Mg5PdIn2Ga2 (space group P4/mbm) by r²SCAN → CIELAB lightness L* 92, CIELAB a* -2, b* 6, chroma C* 6